the reaction SiH2Cl2* → SiH2Cl* + Cl* on Si-terminated tetragonal WSi2(112) precovered with 8.0 Cl per nm² (1.24 nm² cell) was studied in harmonic transition-state theory on r2SCAN+rVV10//rev-vdW-DF2 (remark: the same calculation in rev-vdW-DF2 missed its lab check on clean surfaces' barriers; the layer has a lower arrangement that the search missed; the barrier may be too high, as the path starts above the reactants' lowest state; the surface itself rearranges; counts from the reactant's rearranged layer; the top may be too high, as its layer is in a higher form than the reactant's; may include a further rebuilding of the surface), where its base-10 logarithm of the reaction probability per incident gas molecule at 300 °C, if not blocked by the layer equals -22.0.
Within HSE06, a substitutional Pd impurity at the Y site (Pd_{Y}) in YAG (yttrium aluminum garnet) [Ia-3d] (Δμ_i = 0 for all elements, relative to the elemental phases) (remark: a hybrid suits this metal reservoir poorly; not checked against measurements) is found to have a formation energy E_f of the defect with charge -2 for a Fermi level at the top of the valence band of 16.94 eV and a formation energy E_f of the defect with charge -3 for a Fermi level at the top of the valence band of 22.80 eV.